HSE predicts that La4Pb3 [I-43d] has a computed Eg of 0.00 eV.